Computed values

ωB97M-V//r2SCAN+rVV10 run on amorphous SiO2 with 4.1 OH per nm², (ethylcyclopentadienyl)(pyrrolyl)ruthenium adsorbed on a full inhibitor layer of (dimethylamino)trimethylsilane (bound by SiMe3(NMe2) + H* → SiC3H9* + C2H7N; 2.8 per nm²), 1.45 nm² cell (remark: not checked against measurements; one patch of a glass that a learned potential made; the slab has a lower form) finished: adsorption energy for molecular (undissociated) adsorption, negative if favourable = -0.75 eV
r2SCAN+rVV10 run on distorted bare cubic TaN(100) surface, reaction MoO2Cl2 → MoO2Cl* + Cl* at a full inhibitor layer of acetic acid (bound by AcOH → C2H3O2* + ½ H2; 5.2 per nm²), supercell area of 1.54 nm² (remark: not checked against measurements; the ideal slab's distortion is peculiar to this cell) finished: reaction energy from the separated reactants to the adsorbed products = 0.81 eV
transition-state theory on r2SCAN+rVV10 run on clean W(110), reaction HfCl4 → HfCl3* + Cl* at a full inhibitor layer of imidazole (bound by imidazole → C3H3N2* + ½ H2; 6.1 per nm²), cell footprint 1.48 nm², gas pressure set to 10 Pa (remark: not checked against measurements; the inhibitors move aside, over an unknown barrier; with estimated vibrations) finished: log10 of the frequency factor for reaction of the adsorbed molecule in s⁻¹ at 250 °C = 13.1, log k (base 10, k in s⁻¹) for the surface reaction from the adsorbed state at 250 °C = -2.2
r2SCAN+rVV10 run on amorphous Al2O3 surface with an OH density of 7.2 nm⁻², reaction O-[C3H9Si]* + InMe3 → O-InMe2* + [C3H9Si]Me (InMe3 = trimethylindium) at a full inhibitor layer of (dimethylamino)trimethylsilane (bound by SiMe3(NMe2) + H* → SiC3H9* + C2H7N; 2.7 per nm²), less one molecule per cell,, supercell area of 1.11 nm² (remark: one patch of a glass that a learned potential made; the slab has a lower form) finished: transition-state Bader charge of the reacting O atom = -1.66 e, transition-state Bader charge of the reacting Si atom = 2.99 e, transition-state Bader charge of the reacting In atom = 1.39 e, transition-state Bader charge of the reacting C atom = -0.26 e